Task: estimate the DFT-r2SCAN result for Tm2Pt (Pnma).
Answer: DOS(E_F) (with SOC) 0.84 per eV per atom